Computed values

Ca4SrTe5 (space group I4/mmm); r²SCAN shifted to the HSE06 gap + spin-orbit coupling; refractive index n (λ → ∞) 2.41; high-frequency dielectric constant 5.82; index of refraction at 589 nm 2.60; optical birefringence (λ → ∞) 0.002; birefringence value (Δn) at λ = 589 nm 0.002; direct absorption onset at α = 1 μm⁻¹ 3.05 eV
HfPuBa2N4 (space group P4mm); r²SCAN shifted to the HSE06 gap; refractive index n (λ → ∞) 2.69; high-frequency dielectric constant 7.26; index of refraction at 589 nm 2.16; optical birefringence (λ → ∞) 0.135; birefringence value (Δn) at λ = 589 nm 1.137; direct absorption onset at α = 1 μm⁻¹ 1.57 eV
gadolinium sulfofluoride (space group P4/nmm); r²SCAN shifted to the HSE06 gap; refractive index n (λ → ∞) 2.35; high-frequency dielectric constant 5.53; index of refraction at 589 nm 2.47; optical birefringence (λ → ∞) 0.181; birefringence value (Δn) at λ = 589 nm 0.238; direct absorption onset at α = 1 μm⁻¹ 2.73 eV
PtCs2H4 (space group P42/mnm); r²SCAN shifted to the HSE06 gap; refractive index n (λ → ∞) 1.76; high-frequency dielectric constant 3.10; index of refraction at 589 nm 1.81; optical birefringence (λ → ∞) 0.010; birefringence value (Δn) at λ = 589 nm 0.003; Vd 20